According to r2SCAN on HSE06 geometries, a Tc dopant on a Ga site in beta-Ga2O3 (charge +1, spin 3/2, on the Ga site with 6 O at a mean 2.00 Å, about Cs symmetry, nucleus: Ga with 4 O at 1.82 to 1.89 Å, 3.45 Å from the atom with the most spin, mean of 2 alike) (remark: the isotropic part lacks core polarization; in a test radical the isotropic part was over 25% off the all-electron value) has an isotropic ⁶⁹Ga hyperfine coupling a of 11.6 MHz and an axial ⁶⁹Ga hyperfine coupling b (A∥ = a + 2b) of 0.86 MHz.
According to DD-PBE0 on HSE06 geometries, a P dopant on a N site neighboring a Li dopant on a Ga site in wurtzite GaN (charge -1, spin 1/2, about C3v symmetry, nucleus: Ga with 4 N at 1.94 to 1.95 Å, 4.72 Å from the atom with the most spin, mean of 6 alike) (remark: the isotropic part lacks core polarization) has an isotropic ⁶⁹Ga hyperfine coupling a of -4.05 MHz and an axial ⁶⁹Ga hyperfine coupling b (A∥ = a + 2b) of 0.67 MHz.